Calculated properties

With HSE06, we obtain for orthorhombic Sn3SrTe3Se [Amm2] an electron band mass of 0.11 m₀.

Calculations on triclinic SnZn2GePAs3 [P1] with r2SCAN yield an electron band mass of 0.05 m₀.

Calculations on monoclinic TaNa3Se3S [Cm] with r2SCAN yield an electron band mass of 1.10 m₀.

Calculations on tetragonal AlMg2CuTe4 [I-42m] with PBEsol+U yield an electron band mass of 0.15 m₀.